First-principles data

We ran r2SCAN meta-GGA on lithium indium tungstate (LiInW2O8) (C2/c, no. 15) and found that its static dielectric constant for point-charge screening is 14.6.
We ran r2SCAN meta-GGA on ordered Ba0.5Sr0.5TiO3 (R3m, no. 160) and found that its static dielectric constant for point-charge screening is 71.5.
We ran r2SCAN meta-GGA on zirconium orthosilicate (ZrSiO4) (I41/amd, no. 141) and found that its static dielectric constant for point-charge screening is 12.4.